compound  space group  system  functional  magnetic moment per atom [μB/atom]
FeMnPdNi  Pmmm  on the lattice of FePtPdNi  PBEsol  1.82